Computed values

With GGA-PBEsol, we obtain for Hf$_6$N$_2$Po (C222$_1$, no. 20) a calculated density of 13.69 g/cm³, an E$_{hull}$ (compound itself excluded from the hull) of 68 meV atom⁻¹ and a density of states at the Fermi level of 0.54 per eV per atom.

With r²SCAN, we obtain for AsSe$_3$Y$_3$ (Pm$\bar{3}$m, no. 221) a shear modulus of 47 GPa and a Young's modulus (Y) of 115 GPa.

With r²SCAN, we obtain for Ca5LaCu16Al7 (I4mm) a calculated density of 5.37 g/cm³, an E$_{hull}$ (compound itself excluded from the hull) of 41 meV atom⁻¹, a cohesive energy of 3.76 eV/atom and a density of states at the Fermi level of 0.43 per eV per atom.

Calculations on a (001)-oriented surface of V$_3$O$_7$ (trivanadium heptaoxide) (C2/m, no. 12) with r²SCAN yield a surface energy of 0.23 J/m^2.

Calculations on NiGeO3 (R-3) with r²SCAN yield a ΔH$_f$ of -1.57 eV/atom.

With r²SCAN, we obtain for F$_{13}$H$_{15}$O$_{19}$Zn$_{16}$ (P1, no. 1) a calculated density of 4.74 g/cm³, an E$_{hull}$ (compound itself excluded from the hull) of 54 meV atom⁻¹ and a cohesive energy of 3.62 eV/atom.

With r2SCAN+rVV10, we obtain for AsTe$_2$ (C2/m, no. 12) a shear modulus of 14 GPa and a Young's modulus (Y) of 36 GPa.

With r²SCAN, we obtain for SrUPt2 (Pmmn) a calculated density of 12.00 g/cm³, an E$_{hull}$ (compound itself excluded from the hull) of 0 meV atom⁻¹, a cohesive energy of 5.53 eV/atom and a density of states at the Fermi level of 0.82 per eV per atom.

Calculations on AgBrFH (Cmc2$_1$, no. 36) (start: r²SCAN) with GW (G₀W₀@r2SCAN) yield a calculated E$_g$ of 3.69 eV.

Calculations on Co$_2$Zn$_3$ (P4$_1$32, no. 213) with r²SCAN yield a magnetic moment of 0.63 Bohr magnetons per atom.

With HSE06+D3, we obtain for BaO$_2$Rb$_2$ (P2$_1$2$_1$2$_1$, no. 19) a magnetic moment of 0.00 Bohr magnetons per atom.

With HSE, we obtain for P$_8$Sn$_5$Zn$_2$ (P$\bar{4}$2m, no. 111) a calculated min. direct gap of 1.37 eV.

Calculations on Ge$_6$O$_{14}$Te (P2$_1$, no. 4) with r2SCAN+rVV10 yield a calculated density of 6.11 g/cm³ and a cohesive energy of 4.92 eV/atom.

Calculations on Au$_8$Ge$_8$KSc$_6$Sr (P3m1, no. 156) with r²SCAN (remark: the magnetic order is undecided) yield a magnetic moment of 0.03 Bohr magnetons per atom.

With RPBE, we obtain for a (0001)-oriented Co$_3$Ni surface (P6$_3$/mmc, no. 194) (slab: large) an energy of adsorption of OH (GGA-RPBE) of -0.17 eV, an energy of adsorption of NH$_3$ (GGA-RPBE) of -0.45 eV and a DFT-RPBE adsorption energy of OH relative to that of NH$_3$ of 0.28 eV.

Calculations on TlPa3O8 (P-3m1) with r2SCAN+rVV10 yield an atomic volume of 15.0 Å³/atom.

Calculations on a (021)-oriented surface of Co$_3$B (tricobalt boride) (Pnma, no. 62) with r²SCAN yield a work function of 4.75 eV.

With GGA-PBEsol, we obtain for CuRb$_2$Se$_2$Te$_2$V (C2/c, no. 15) a ΔH$_f$ of -0.72 eV/atom.

With r²SCAN, we obtain for Al$_3$Au$_2$O$_6$ (P$\bar{6}$2m, no. 189) a shear modulus of 41 GPa and a Young's modulus (Y) of 111 GPa.

Calculations on GeRu$_2$Zr (Fm$\bar{3}$m, no. 225) with HSE yield a calculated min. direct gap of 0.71 eV and a calculated band gap with SOC of 0.61 eV.

Calculations on a (001)-oriented Rh$_2$Ru$_2$Y$_5$ surface (I4/mmm, no. 139) with r²SCAN yield a H$_2$ adsorption energy ΔE$_{ads}$ in the molecular state from r2SCAN of -0.12 eV.

Calculations on InSe$_3$ (P1, no. 1) with r2SCAN+rVV10 yield a calculated density of 5.05 g/cm³, an E$_{hull}$ (compound itself excluded from the hull) of 63 meV atom⁻¹ and a cohesive energy of 3.05 eV/atom.

Calculations on Cd2Sb2Se3S2 (R3m) with r2SCAN+rVV10 yield a calculated density of 5.43 g/cm³ and a cohesive energy of 2.88 eV/atom.

With r²SCAN, we obtain for NaO$_3$Ti$_2$ (P$\bar{3}$m1, no. 164) a calculated density of 4.45 g/cm³, an E$_{hull}$ (compound itself excluded from the hull) of 66 meV atom⁻¹, a cohesive energy of 5.83 eV/atom and a density of states at the Fermi level of 0.13 per eV per atom.